Computed values

formula, symmetry, case, method, remark, result
Ru, P63/mmc, "free-standing 3.05 nm thick (10-10) film, 26 atomic layers, both faces Ru-terminated and cut 0.78 Å above the next layer", PBEsol on rescaled r²SCAN geometries, functionals differ widely on its moments, "largest atomic moment, m_max 0.16 Bohr magnetons; min. on-site moment μ_min (negative if antiparallel to μ_max) 0.00 Bohr magnetons; summed site magnetic moments Σm_i per 26-atom cell 0.40 Bohr magnetons"
AlN(0001) with 75% NH₂ and 25% NH₃ on the top-layer Al sites, -, "surface N atom (bonded to 3 H and Al; donating an H bond to F, donating 3 H bonds to N; level with the adsorbate-free surface's top heavy atom) beside reacted XeF2 (split into Xe (with no bond to the surface), F (with no bond to the surface) and F (on Al)), surface coverage 1.00 nm⁻²", PBEsol ΔSCF on r²SCAN+rVV10 geometries, "its lab check passed, but had no case like this; the slab has an unscreened polarization field; the slab's own field lowers the top's lines by roughly 0.55 eV against the substrate's; other products may be lower", "N 1s binding energy (referenced to the vacuum level of the adsorbate-free surface, calibrated to one measured line) 402.53 eV; N 1s chemical shift referenced to the substrate's own N 1s line 1.69 eV"
"Zr-doped polar orthorhombic (Pca2_1) HfO₂ with Zr on 50% of cation sites, the dopants filling adjacent cation planes normal to the polar phase's c axis in turn", -, "no applied stress or strain, modeled with a Hf₁₆Zr₁₆O₆₄ cell", DFT (LDA), -, lattice parameter a 5.198 Å; lattice constant b 4.997 Å; unit-cell edge c 5.014 Å
4-layer stack of InSe in AbbA CaaC AbbA BccB stacking, -, "atomic planes listed from the bottom, A/B/C for anions and a/b/c for cations", DFT (LDA), not checked against measurements; the LDA lacks long-range dispersion, interlayer binding energy per interface 10.20 meV/Å²
scandium trialuminide, "Pm3̄m, No. 221", "substitutional Hf on the Sc sublattice at an anti-phase boundary on (111), fault vector 1/2[11̄0]", DFT-r2SCAN, not checked against measurements, "ΔE_seg (site adjacent to the fault plane, nearest position, negative = segregation favored) -0.152 eV; change in fault energy per 1% of sites, estimated for a dilute random solid solution -2.0 mJ/m²"
Cl-saturated Si(111) (one Cl bonded to each top Si atom) after 10.4 Cl per nm² has been adsorbed, -, "reaction HCl(g) → Cl(surface) + 1/2 H2(g), simulation cell with a 1.15 nm² cross-section parallel to the surface", rev-vdW-DF2//r²SCAN+rVV10, "r2SCAN+rVV10 missed its lab check on metals; a rebuilt layer, which a real surface needn't reach", average reaction energy from zero to this coverage -0.51 eV
amorphous In-Ga-Zn oxide (In:Ga:Zn = 1:1:4), -, "Zn atom (bonded to 5 O; 2.68 Å from the defect) at interstitial H (charge +1; as a hydroxyl; nearest metals Zn at 2.4 Å, Ga at 2.5 Å, Zn at 2.7 Å, Zn at 2.7 Å and Zn at 2.7 Å)", HSE06 on r²SCAN geometries, such values missed their lab check; a learned potential made the glass; includes a lasting rearrangement of the glass, ⁶⁷Zn quadrupolar coupling constant C_Q -19.4 MHz
H at the coincidence interface of Ru(0001) with N-terminated wurtzite AlN(000-1), -, "one solute atom per 0.76 nm², matched at 4:3 surface cells, rotated by 30°, AlN strained by 0.5% and 0.5%", DFT-PBEsol, "not checked against measurements; an idealized interface, with no sites tried inside the AlN", "E_seg at the most stable segregation site, relative to an interstitial site in bulk Ru (negative if bound) 0.03 eV"
the aqueous reaction HF + In(OH)2(OGa(OH)2(H2O))(H2O) → Ga(OH)3(H2O) + InF(OH)2(H2O), -, "undissociated molecules at 1 mol/L in pure water, no explicit solvent", ωB97M-V/C-PCM//B3LYP-D4, checked against only a few measurements, Gibbs free energy change for the reaction at 25 °C 1.9 kJ mol⁻¹
rock salt tin monophosphide, -, "orientation-averaged, single crystal, diffuse surface scattering (p = 0)", r²SCAN + a Boltzmann size-effect model, not checked against measurements; its bulk resistivity comes from a calculation that missed its lab check, "ρ(295 K) of a square wire, w = h = 5 nm 28.5 μΩ cm; ρ(295 K) of a square wire, w = h = 10 nm 18.5 μΩ cm; ρ(295 K) of a square wire, w = h = 20 nm 13.5 μΩ cm; ρ(295 K) of a square wire, w = h = 50 nm 10.7 μΩ cm"
the reaction SiI2N(C(CH3)(NCH(CH3)2))(CH(CH3)2)* → iPr-amd* + SiI2* on Ni-terminated δ-Ni2Si(100) (axes b < a < c), -, "iPr-amd: N,N'-diisopropylacetamidinate", harmonic transition-state theory on r²SCAN+rVV10//rev-vdW-DF2, the same calculation in rev-vdW-DF2 missed its lab check on barriers, decadic logarithm of the forward rate coefficient in s⁻¹ at 200 °C 8.4; decadic logarithm of the forward rate coefficient in s⁻¹ at 300 °C 9.1; decadic logarithm of the forward rate coefficient in s⁻¹ at 400 °C 9.6
CH₃CCH₃(a) → CH₃CCH₂(a) + H(a) on the Si-terminated (112) face of the tetragonal polymorph of WSi₂, -, -, r²SCAN+rVV10//rev-vdW-DF2, not checked against measurements, "energy change of the surface reaction, each species adsorbed on its own -0.35 eV"
InGaZnO4, P2/m, "Al on Zn's site, with its cations ordered, in its lowest form at each charge", DD-r²SCAN, not checked against measurements, "charge-state +1 relaxation volume, Fermi level pinned to the valence band edge -2.8 Å3; relaxation volume for q = +1, E_F at the CBM 0.9 Å3; biaxial strain coefficient of the formation energy ((001) plane, tensile strain positive) in charge state +1, Fermi energy at the valence-band maximum 132 meV/%; strain coefficient of the formation energy for uniaxial stress along [100], tension positive, charge state q = +1, E_F = VBM 39 meV/%"
amorphous SiO₂ with a surface OH density of 4.1 nm⁻², -, "C atom (in a molecule with no bond to the surface; bonded to 2 H, O and C; C-O 1.44 Å, C-C 1.51 Å) of intact adsorbed (3-aminopropyl)triethoxysilane, surface coverage 0.69 nm⁻²", HSE06 ΔSCF on r²SCAN+rVV10 geometries, "its lab check passed, but had no case like this; one small patch, and a learned potential made the glass; the surface is metastable, as it has a lower form", "C 1s binding energy (referenced to the vacuum level of the adsorbate-free surface, calibrated to one measured line) 291.95 eV"
amorphous oxide with a metal composition of In:Ga:Zn = 2:1:1, -, "O atom (bonded to 2 In and 1 Ga; 3.79 Å from the defect) at an O vacancy holding one H (charge -1; as H on metal; the missing O was bonded to 1 Ga and 2 Zn; nearest metals Zn at 1.6 Å, Ga at 1.6 Å, Zn at 2.2 Å, Zn at 2.6 Å and In at 3.3 Å)", DFT-r2SCAN, "such values missed their lab check; a learned potential made the glass; the structure isn't a minimum in HSE06; it may ionize in a larger cell; metals trap two of the electrons, and in HSE06 such forms are almost never as stable as charge +1", oxygen-17 quadrupolar coupling C_Q 4.98 MHz; asymmetry parameter η of the electric field gradient tensor 0.69
amorphous In-Zn-O with In:Zn = 1:3, -, "O atom (bonded to 1 In and 3 Zn; 2.93 Å from the defect) at an O vacancy holding two H (charge +2; as one H on metal and a hydroxyl; the missing O was bonded to 3 In and 1 Zn; nearest metals Zn at 2.1 Å, In at 2.1 Å, In at 2.2 Å, In at 2.7 Å and Zn at 2.8 Å)", HSE06 on r²SCAN geometries, such values missed their lab check; a learned potential made the glass, oxygen-17 quadrupolar coupling C_Q 3.39 MHz
the reaction MoO2Cl2* → MoOCl2* + O* on Mo(110) precovered with 6.2 O per nm², -, 1.12 nm² cell, optB88-vdW//rev-vdW-DF2, "the same calculation in rev-vdW-DF2 missed its lab check on clean surfaces' barriers; the layer rearranges into a higher form than its reference, and a lower one may exist; an adsorbed state may be short-lived; it may split as it lands", forward activation barrier from the adsorbed reactant 0.67 eV
reaction Cu(iPr-amd)* + O* → Cu(CH3CH(CH3)NC(CH3)NC(CH3)CH3)* + OH* on Cu(111), -, "iPr-amd: N,N'-diisopropylacetamidinate", harmonic transition-state theory on rev-vdW-DF2, this method missed its lab check on barriers, "log10 of the site-normalized forward rate constant in s⁻¹ at unit coverages, 200 °C 7.6; log10 of the site-normalized forward rate constant in s⁻¹ at unit coverages, 300 °C 8.7; log10 of the site-normalized forward rate constant in s⁻¹ at unit coverages, 400 °C 9.5; log10(k_rev/s⁻¹) at 300 °C, per site at unit coverages 1.2"
Al-terminated θ-CuAl2(110) / 2 atomic planes of rock-salt TiN(001) / Al-terminated θ-CuAl2(110) junction, -, "stack listed bottom to top, 5:12:5 surface unit cells, maximum strain 2.8%, twist between close-packed rows of successive crystals 16° then 16°", LAK + Landauer transport, the same calculation in r2SCAN missed its lab check on sharp joins of pure metals; an idealized interface; may not be converged, RA product 2.92 fΩ m²; electron reflection coefficient R (mean) 71.9 %; Landauer conductance per unit area 0.2463 ×10¹⁵ S/m²
an isolated pair of neutral Ba and Ir atoms, -, "lowest electronic state found, relative to the separate atoms", scalar-relativistic PBE0, "not checked against measurements; lacks spin-orbit coupling, which matters here", interaction energy ΔE_int at 1.2 Å 127.4 eV; interaction energy ΔE_int at 1.3 Å 78.54 eV; interaction energy ΔE_int at 1.4 Å 47.65 eV; interaction energy ΔE_int at 1.5 Å 27.93 eV; interaction energy ΔE_int at 1.6 Å 15.31 eV; interaction energy ΔE_int at 1.8 Å 2.356 eV
Na/F co-doped SrTiO₃ perovskite (1 Na replacing Sr and 1 F replacing O per 8 f.u.), -, "lowest-energy arrangement identified, zero stress, space group Cm (No. 8)", HSE06 on r²SCAN+rVV10 geometries, not checked against measurements, calculated E_gap 3.58 eV
gas-phase electron-impact dissociative ionization e + TaF₅(NH₃) → TaF₄(NH₃)⁺ + F + 2e, -, -, B2GP-PLYP-D3(BJ)//ωB97X-D3(BJ), not checked against measurements, thermodynamic threshold (T = 0 K) 12.75 eV
gas-phase reaction Si(SiMe3)Cl3 → SiCl3 + SiMe3, -, -, a collision-limit estimate on PBE0-D3(BJ), not checked against measurements, log10 of an upper bound on the high-pressure rate constant in s⁻¹ at 200 °C -17.5; log10 of an upper bound on the high-pressure rate constant in s⁻¹ at 300 °C -11.0; log10 of an upper bound on the high-pressure rate constant in s⁻¹ at 400 °C -6.5
gaseous SiBrI, -, name: bromoiodosilylene, binary-encounter-Bethe (BEB) theory on Hartree-Fock orbitals with an ωB97M-V threshold, not checked against measurements, total ionisation cross section σ_ion for 10 eV electrons 0.177 Å²; total ionisation cross section σ_ion for 12 eV electrons 1.20 Å²; total ionisation cross section σ_ion for 15 eV electrons 3.57 Å²; total ionisation cross section σ_ion for 20 eV electrons 6.90 Å²; total ionisation cross section σ_ion for 30 eV electrons 10.6 Å²; total ionisation cross section σ_ion for 50 eV electrons 12.6 Å²